First-principles data

Crystal, Space group, Case, Method, Result
orthorhombic indium molybdate, -, -, HSE06, calculated least direct gap 5.66 eV; density 3.68 g/cm³; energy above competing phases -87 meV/atom
nickel manganese oxide (Ni2Mn3O8), "R-3m, #166", -, r2SCAN+U, shear modulus 72 GPa; Young's modulus 180 GPa
Au(SO2)(AsF6), "P21/c, #14", -, r2SCAN, density 4.13 g/cm³; energy above competing phases 117 meV/atom; cohesive energy 3.48 eV/atom
Sc2BiSe, P-6m2, (20-21) surface, r2SCAN+rVV10, surface energy 1.01 J/m2